First-principles data

[r²SCAN] wurtzite AlN, defect pair of yttrium substituting for aluminum and oxygen substituting for nitrogen, defect charge of +1: q_Bader(Al) averaged over 3 atoms 2.4 Å from the defect center = 2.40 e, Bader charge of one N atom 2.7 Å from the defect center = -2.28 e, Bader charge of one N atom 2.8 Å from the defect center (lower value of the 2 types at that distance) = -2.39 e, mean Bader charge on the 2 N atoms in the higher-valued of 2 groups at 2.8 Å from the defect centre = -2.26 e, q_Bader(N) averaged over 2 atoms 3.1 Å from the defect center = -2.40 e, q_Bader(N) averaged over 2 atoms 3.2 Å from the defect center = -2.40 e
[GGA-PBEsol] cubic Rh (Fm3̄m), randomly distributed substitutional Ta on Rh sites, defect-to-lattice-site ratio 2.9:100: DOS at E_F = 1.2 states/(eV atom)
[rev-vdW-DF2] bare (101̄0) surface of GaN, ordered monolayer of the carboxylic acid C9H18O2 (R-COOH → RCOO* + H*, R = octyl, H* on a surface anion), 1-molecule cell, 3.04 molecules/nm² (remark: this kind of calculation missed its lab check; such tilts were far too large): tilt angle of the tails relative to the surface normal = 55 degrees
[DD-RSH-CAM] Dy2O3 (Ia-3), interstitial Fe (remark: a lower state may be missing; this method missed its lab check): minimum stable charge state = -1 e
[DD-PBE0 on HSE06 geometries] monoclinic ZrO2 (P21/c), Cl on O's site next to F on O's site, charge +1, spin 1/2, on the O site with 3 Zr at a mean 2.09 Å and the O site with 3 Zr at a mean 2.09 Å, about C1 symmetry, nucleus: Zr with 7 O at 2.05 to 2.28 Å, 3.18 Å from the atom with the most spin (remark: hardly checked against measurements for such a metal; much of the isotropic part may be the PAW potential's error; the isotropic part is numerically unsure by about 3 MHz; the orbital term is left out, and may be large; the isotropic part lacks core polarization): ⁹¹Zr Fermi contact term A_iso = 21.4 MHz
[r²SCAN] cubic ScAl (Pm3̄m), vacancy-assisted lanthanum migration, initial configuration La on Al site plus V(Al), ground-state pair has La shifted to the Sc site (remark: this method missed its lab check; the whole cell distorts, so it may depend on the cell's size; may not be converged with the cell's size; an upper bound): activation energy for diffusion with a frozen-in vacancy concentration = 1.99 eV
[r²SCAN+rVV10] clean GaAs(110), reaction CCl4(g) → CCl3* + Cl* (dissociative adsorption; CCl3 goes to the As atom and Cl to the Ga atom) at two bonded surface atoms (bare Ga and bare As), 1.35 nm² cell (remark: not checked against measurements): pre-reaction adsorption energy, negative when bound = -0.45 eV, E_rxn (product vs. separated reactants) = -2.12 eV
[r²SCAN molecular dynamics] fluorinated α-Al₂O₃ (11̄02) with terminal and bridging F coverages of 8.2 and 8.2 nm⁻², recoil ejection of AlF3 from the surface, AlF₃ kicked as a unit along the outward surface normal, shared ligands included, bound by 3 Al-O and 4 F-Al bonds, Al 1.57 Å below the topmost atom, 1.22 nm² supercell, T = 0 K (remark: not checked against measurements; may be off, as the trajectory didn't conserve energy well): estimated final outward KE of escaped AlF₃ following a recoil of 9.952 eV = 0.22 eV
[HSE06-D3(BJ)//r²SCAN+rVV10 with a ωB97M-V cluster correction] (101) face of α-cristobalite SiO₂ carrying 4.9 NH₂ per nm², etch step (*O)SiF3 + HF(g) → *OH + SiF4(g) (HF breaking the last Si-O back bond; once the site has reacted with 2 HF), simulation cell of 1.63 nm² (remark: not checked against measurements; a better way to the gas may need less; the surface is metastable, as it has a lower form): desorption energy of the gas-phase product = 0.48 eV
[HSE] HfO2 (Pca21), Sc on Hf's site, charge 0, spin 1/2, about C1 symmetry, nucleus: O with 3 Hf at 2.10 to 2.19 Å and 1 Sc at 2.31 Å, 2.77 Å from the atom with the most spin (remark: a lower, rearranged state exists; the electron may be partly the host's own): smallest-magnitude principal value of the ¹⁷O hyperfine tensor = -0.03 MHz, ¹⁷O HFC principal value A_ii (second largest in magnitude) = 0.03 MHz, oxygen-17 hyperfine interaction tensor eigenvalue farthest from zero = -12.0 MHz, core spin-polarisation contribution to A_iso(¹⁷O) = 3.10 MHz
[LAK on r²SCAN geometries] amorphous indium zinc oxide with an atomic In:Zn ratio of 1:5, Zn atom (bonded to 4 O at 1.93 to 2.01 Å), quenched, defect-free, sample ID 3 (remark: such values missed their lab check; a learned potential made the glass): ⁶⁷Zn quadrupolar coupling constant C_Q = 21.0 MHz
[optB88-vdW//rev-vdW-DF2] surface reaction CH₄* → CH₃* + H* over Si-terminated Mo₃Si(110) with a preadsorbed CH₃ density of 7.4 per nm², in-plane cell area 1.35 nm² (remark: the same calculation in rev-vdW-DF2 missed its lab check on clean surfaces' barriers; the layer rearranges into a lower form than its reference; the layer has a lower arrangement that the search missed; the barrier may be too high, as the path starts above the reactants' lowest state; the layer rearranges into a higher form than its reference, and a lower one may exist): reverse E_a relative to isolated adsorbed products = 0.51 eV